Simulation summary

At the HSE12 level, InNaS2 (P-3m1, trigonal) shows a theoretical smallest direct gap of 3.425 eV.
According to GGA-PBEsol, AlPtCa (P4/nmm, tetragonal) (remark: without LO-TO splitting) has a highest zone-center phonon frequency of 321 cm⁻¹.